Simulation summary

amorphous form of InGaZnO4, O atom (bonded to 2 Ga and 1 Zn; 3.70 Å from the defect) at interstitial H (charge +1; as a hydroxyl; nearest metals Ga at 2.4 Å, Ga at 2.5 Å, Zn at 2.7 Å, Ga at 3.0 Å and Ga at 3.1 Å) by r2SCAN (remark: not checked against measurements; a learned potential made the glass; without the cell's charged background, about 0.2 eV higher per unit of positive charge; with the core hole its sign may differ) → initial-state O 1s binding-energy shift (relative to its element's mean in the defect-free film) 0.30 eV, initial-state O 1s binding-energy shift (relative to the same atom without the defect) 0.23 eV
polar orthorhombic (Pca21) Hf0.5Zr0.5O2 with Sb on 12.5% of the cation sites and compensating vacancies on 3.12% of the O sites, 0 GPa, Hf14Zr14Sb4O62 quasirandom supercell, single configuration, single domain, 1-axis on the long axis, 3-axis on the polarization vector as defined from cubic fluorite by PBEsol (remark: not checked against measurements) → elastic constant C44 75 GPa, elastic constant C55 49 GPa, elastic constant C66 95 GPa
Pt5GaP (space group No. 123), geometry optimized at the r²SCAN level by LAK (remark: the lattice has imaginary phonons at 295 K in one or more functionals) → ballistic conductance per area (across the (001) plane) 0.213 ×10¹⁵ S/m², ballistic conductance per area (across the (100) plane) 0.187 ×10¹⁵ S/m², ballistic conductance per area (across the (110) plane) 0.192 ×10¹⁵ S/m², ballistic conductance per area (across the (101) plane) 0.202 ×10¹⁵ S/m², ballistic conductance per area (across the (111) plane) 0.198 ×10¹⁵ S/m²
sublimation 1/2 Hf2(C6H15NSi)2(NMe2)4(s) → HfC10H27N3Si(g) (C6H15NSi has SMILES CC(C)(C)[Si](C)(C)[N-2]), crystalline molecular solid, P21/c symmetry, primitive-cell Z = 2 by r2SCAN-D4//rev-vdW-DF2 (remark: the same calculation in rev-vdW-DF2 missed its lab check on differences between like compounds) → static sublimation energy (no vibrations) 347.4 kJ/mol, sublimation enthalpy at 298 K (estimated as the static energy minus 2RT) 342.5 kJ/mol